Computed values

1. Au₄GeSb₂Sn (Imma, orthorhombic), Imma order with 62% unlike pairs: r2SCAN formation energy from the elements 0.02 eV atom⁻¹
2. BaCu2SnS4 (I222), at 1 GPa: HSE06 mean atomic volume 23.6 A^3/atom
3. Cu₂Se₄ZnZr (Aem2, orthorhombic): r2SCAN formation energy from the elements -0.70 eV atom⁻¹
4. BiNa₂O₆Ta (R3, rhombohedral): MACE-MPA-0 (machine-learned potential) G_H 53.87 GPa, VRH Young's modulus 139.6 GPa, C11 209.9 GPa, C12 60.30 GPa, C13 75.16 GPa, C33 182.7 GPa
5. AlC₂V₄Zn (P6̄m2, hexagonal), +2% uniaxial strain along [1-100]: CHGNet 0.3.0 (machine-learned potential) strain energy 1.943 meV per atom, uniaxial tensile stress (negative in compression) 2.404 GPa
6. Cd4PbTe5 (R-3m): PET-OMat-S (machine-learned potential) mean atomic volume 30.1 A^3/atom
7. CuF₆La (R3̄, rhombohedral): PBEsol+DMFT long-time d-shell moment in the paramagnet (maximum over sites) 1.795 Bohr magnetons, maximum equal-time d-shell moment 1.843 Bohr magnetons
8. CsSrCO3F (P-6m2), -1% biaxial strain in the (11-20) plane: PBEsol (remark: doubtful) directionally averaged hole effective mass (harmonic mean) 2.005 m_e